With r2SCAN meta-GGA, we obtain for rhombohedral MgB₂H₂F₆ (space group R-3, #148) a ΔEf of -2.5 eV/atom.

Calculations on rhombohedral TlSbF₆ (space group R-3, #148) with r2SCAN+rVV10 yield a magnetic moment of 0.0 μ_B/atom.

Calculations on PtSi53 (space group F-43m) with r2SCAN meta-GGA yield a theoretical density of 2.57 g cm⁻³, a signed distance to the hull of all other phases (positive above) of 28 meV atom⁻¹, a cohesive energy Ec of 4.68 eV/atom and a Fermi-level density of states of 0.06 per eV per atom.

Calculations on PdAu2TiO6 (space group C2/m) with rev-vdW-DF2 yield an average volume per atom of 13 Å^3/atom.

Calculations on ZrPdSb (space group Pnma) with r2SCAN meta-GGA yield a magnetic moment of 0.0 μ_B/atom.

With r2SCAN meta-GGA, we obtain for orthorhombic InMg₂ (space group Cmcm, #63) a ΔEf of -0.1 eV/atom.

Calculations on Hg–S in 400 nm of Ga19In17N36, doped to 1e17 cm⁻³ with VASP (PBE+U) yield a solar energy conversion efficiency of 18.3 %.

Calculations on monoclinic Ga₂BeI₄ (space group P2₁/c, #14) with r2SCAN+rVV10 yield a theoretical bandgap of 2.8 eV.

With HSE06+D3, we obtain for monoclinic Ga₂Cd₂S₅ (space group C2, #5) an average volume per atom of 22 Å^3/atom.

With r2SCAN meta-GGA, we obtain for rhombohedral Ti₃PtPb₄O₁₂ (space group R3c, #161) a theoretical density of 9.06 g cm⁻³, a signed distance to the hull of all other phases (positive above) of 40 meV atom⁻¹ and a cohesive energy Ec of 5.35 eV/atom.

With r2SCAN meta-GGA, we obtain for rhombohedral Pd₇Y₃Ca₃ (space group R3, #146) a theoretical bandgap of 0.0 eV.

With GGA-PBE, we obtain for tetragonal Ba₂Na (space group I4/mmm, #139) a magnetic moment of 0.0 μ_B/atom.

Calculations on monoclinic Cd₂HgCl₆ (space group C2/m, #12) with r2SCAN+D4 yield a conduction-band effective mass of 0.54 mₑ.

With r2SCAN+rVV10, we obtain for rhombohedral Pd₃Ca₂Ge (space group R-3m, #166) a theoretical density of 7.09 g cm⁻³, a signed distance to the hull of all other phases (positive above) of -24 meV atom⁻¹, a cohesive energy Ec of 4.44 eV/atom and a Fermi-level density of states of 0.26 per eV per atom.

With r2SCAN+D4, we obtain for 1T-HfTe₂ (space group P-3m1, #164) a theoretical density of 7.62 g cm⁻³, a signed distance to the hull of all other phases (positive above) of -133 meV atom⁻¹ and a Fermi-level density of states of 0.10 per eV per atom.

With r2SCAN meta-GGA, we obtain for monoclinic Sr₄PNI₂ (space group P2/m, #10) a theoretical density of 4.35 g cm⁻³, a signed distance to the hull of all other phases (positive above) of 48 meV atom⁻¹ and a cohesive energy Ec of 3.68 eV/atom.

With r2SCAN+rVV10, against HSE06's band edges, we obtain for H in an interstitial position in monoclinic Sn₂Na₂S₃ (space group C2/c, #15) a donor level below the CBM of 0.54 eV, a Hi acceptor level above the VBM of 0.93 eV and a depth of the deepest CTL from the closest band edge of 0.54 eV.

Calculations on tetragonal GaLiO₂ (space group I4₁/amd, #141) with DD-r2SCANH with spin-orbit coupling yield an offset of the lowest direct gap above the band gap computed with DD-r²SCANH of 0.30 eV.

Calculations on RbBaF3 (space group P4/nmm) with r2SCAN meta-GGA yield a theoretical density of 4.73 g cm⁻³ and a cohesive energy Ec of 4.68 eV/atom.

With r2SCAN meta-GGA, we obtain for an orthorhombic Ir₂NiYB₂(111) slab (space group Cmmm, #65) (treated as non-magnetic) a surface energy σ of 2.0 J m-2.

Calculations on orthorhombic Ga₂NiSm (space group Cmmm, #65) with r2SCAN meta-GGA yield a theoretical density of 7.85 g cm⁻³, a signed distance to the hull of all other phases (positive above) of -26 meV atom⁻¹ and a Fermi-level density of states of 0.51 per eV per atom.

With VASP (PBEsol with hybrid band edges), we obtain for 1200 °C-grown Si with 10^19.55/cm³ Ga doping a common logarithm of the number of holes per cubic centimeter of 19.55, an acceptor energy level of 0.0431 eV, a base-10 logarithm of the equilibrium solubility in cm⁻³ of 20.04 and a supersaturation of the dopant of -0.263 eV.

With r2SCAN+rVV10 (on a learned potential's structures, which DFT didn't relax again where its forces were small, with any size correction from that potential's own relaxations), we obtain for Cu4I3Cl (space group P-43m) (ion: Cu, by: vacancy, directions: 3) a 3D percolation barrier for vacancy-mediated Cu migration of 0.22 eV.

With our DFT code (PBE), we obtain for a layer of rhodium on the (0001) face of ruthenium an εd of -2.10 eV, a lowest energy of exchange with the subsurface layer of 0.35 eV, an oxygen reduction overpotential of 1.29 V and a hydrogen overpotential of 0.25 V.

Calculations on monoclinic CuBi₂KS₄ (space group P2/m, #10) with r2SCAN meta-GGA yield a ΔEf of -0.6 eV/atom.

Calculations on a neutral O vacancy defect in cubic Cr₂Ag₆O₉ (space group Fm-3m, #225) with r2SCAN+U yield a vacancy-induced change in total magnetic moment of 0.00 Bohr magnetons.

With r2SCAN meta-GGA, we obtain for an orthorhombic Cu₄Er₃Ge₄(011) slab (space group Immm, #71) (remark: on (011), nearest to Ge) a r2SCAN energy of H₂ fragments coadsorbed on neighboring sites of -0.31 eV.

With our DFT code (PBEsol), we obtain for MoTe2: monolayer MoTe2 with 1 N, 1 O and 1 H added, and 1 Mo removed, structure 7a42e6 an energy relative to the starting structure of 1.20 eV.

With r2SCAN meta-GGA, we obtain for rhombohedral ZnThPN (space group R-3m, #166) a ΔEf of -1.4 eV/atom.

Calculations on sellaite (MgF₂) with r2SCAN meta-GGA yield a magnetic moment of 0.0 μ_B/atom.

With r2SCAN meta-GGA, we obtain for tetragonal NiCeBC (space group P4/nmm, #129) an average volume per atom of 13 Å^3/atom.

Calculations on SiO2: α-quartz with 1 C, 1 Na and 1 O added, in charge state +1, structure df5c56 with our DFT code (PBEsol) yield an energy relative to the starting structure of -0.17 eV.